First-principles data

NbNi2Te2Se (P-1), neutral Ni-on-Se antisite, 36-atom cell; r2SCAN+rVV10; D(E) averaged from about 0.4 eV below to about 0.4 eV above E_F 0.626 states/eV per atom
Nb2W2S7Te (P3m1), Sb substituting for W (site 2 of 2), 1 in 6; r2SCAN+D3(BJ)-ATM; D(E) averaged from about 0.4 eV below to about 0.4 eV above E_F 0.480 states/eV per atom
NiAuIn₄ (P4/mmm); optPBE-vdW; D(E) averaged from about 0.4 eV below to about 0.4 eV above E_F 0.441 states/eV per atom
FePt (Pmma); r2SCAN+rVV10; D(E) averaged from about 0.4 eV below to about 0.4 eV above E_F 0.697 states/eV per atom; maximum site-projected spin moment 3.246 μ_B; vs measured: FePt (CuAuI type, P4/mmm): ordered moment = 2.8 μB (for Fe, 300 K, ordered, moment parallel to c, neutron diffraction)
Mg2WPd9 (P4/mmm); v2-sregTM; D(E) averaged from about 0.4 eV below to about 0.4 eV above E_F 0.666 states/eV per atom
Zr₃CoPtNiAl₃ (P3); r²SCAN; D(E) averaged from about 0.4 eV below to about 0.4 eV above E_F 0.432 states/eV per atom
Hf₃GaC (Cmcm); HSE; D(E) averaged from about 0.4 eV below to about 0.4 eV above E_F 0.399 states/eV per atom
TaW3S5Se3 (Pm), neutral S vacancy (site 2 of 5), 24-atom cell; HSE06+D3(BJ); D(E) averaged from about 0.4 eV below to about 0.4 eV above E_F 0.189 states/eV per atom
Zr₆TiBi₂ (P31m); N12-SX (remark: doubtful: the average over energy may be far from the value at the Fermi level itself, and can even change the other way); D(E) averaged from about 0.4 eV below to about 0.4 eV above E_F 0.552 states/eV per atom
CoZnSb (F4̄3m), Pb dopant on a Sb site, on 1 of 8 sublattice sites; rMS-RPBEl; D(E) averaged from about 0.4 eV below to about 0.4 eV above E_F 0.720 states/eV per atom
rock-salt ZrC (Fm-3m), Ce substituting for Zr, 1 in 16; HSE; D(E) averaged from about 0.4 eV below to about 0.4 eV above E_F 0.115 states/eV per atom
Ge₁₀Si₅C (Pm), P dopant on a Ge site (site 3 of 10), on 1 of 20 sublattice sites; r²SCAN; D(E) averaged from about 0.4 eV below to about 0.4 eV above E_F 0.113 states/eV per atom
Y₂RuIr₃Si₄ (C222); r2SCAN+SOC; D(E) averaged from about 0.4 eV below to about 0.4 eV above E_F 0.447 states/eV per atom
TiTa₂ (I4/mmm); GGA-PBEsol; D(E) averaged from about 0.4 eV below to about 0.4 eV above E_F 1.588 states/eV per atom
CaPd₆In₆ (Immm); SCAN+rVV10; D(E) averaged from about 0.4 eV below to about 0.4 eV above E_F 0.479 states/eV per atom
Hf₃Co₄Si₄ (Immm), neutral Hf vacancy defect (6-fold site), 33 atoms per supercell; optPBE-vdW; D(E) averaged from about 0.4 eV below to about 0.4 eV above E_F 0.691 states/eV per atom